spin-polarized r2SCAN+rVV10 on geometries relaxed without spin gives a tetragonal BaTiO₃(001) thin film (space group P4mm) with platinum (001) top and bottom electrodes shorted together (17 cation planes thick, ending in TiO2, fcc Pt strained to fit the film, abrupt single-domain model) (remark: the same calculation in r2SCAN+rVV10 missed its lab check; carriers spilled into the film in r2SCAN+rVV10, so barriers and fields reflect a pinned band edge, not the interface; includes any change in the interface's bonding) a change in the electron barrier on polarization switching (pointing away from the electrode minus toward it) of 0.60 eV.